Ti₄CdCu (Cmmm, No. 65) by r²SCAN => density of states within about 0.4 eV of the Fermi level 0.891 states/eV per atom
L12 TiPt3 (Pm-3m), Ta substituting for Ti, 1 in 8 by r²SCAN => lattice constant a 3.928 Å, mean distance from the doped site to its 12 nearest neighbours 2.779 Å, change in volume per atom 0.526 %
Y₂Sc₄O₉ (Cm, No. 8), S incorporated on the O sublattice (S_O) (site 7 of 9), 5.56% S-doped by HSE12s => calculated widest gap near the Fermi level 4.775 eV, calculated gap between filled and empty levels 4.775 eV
rutile GeO₂, Nb incorporated on the Ge sublattice (Nb_Ge), on 1 of 8 sublattice sites by SCAN+rVV10 (remark: doubtful: it includes the strain energy of another functional's geometry) => substitution energy -2.14 eV
Ta₄GeSi (P4/mcc, No. 124), (101) facet, t_film = 3.9 Å by HSE06 => calculated band gap 0.00 eV
NaAg₃ZrSe₃S (R3m, No. 160) by Hartree-Fock => highest zone-centre vibration of the computed cell 366.9 cm⁻¹, energy of mixing from NaAg3ZrSe4 and NaAg3ZrS4 in the P-43m structure -0.352 meV/atom
cubic SrFeO₃, Cd incorporated on the Fe sublattice (Cd_Fe), on 1 of 7 sublattice sites by r2SCAN+rVV10 => substitution energy 3.02 eV
Co₃Si (P6₃/mmc, No. 194), Sn incorporated on the Co sublattice (Sn_Co), on 1 of 18 sublattice sites by r²SCAN => substitution energy 1.99 eV